Calculated properties

As4 Si3 [I-42m] was studied in r2SCAN, static, by perturbation theory, where its static powder d_eff equals 105.95 pm/V and its max. static d_eff (all polarizations parallel) equals 144.76 pm/V.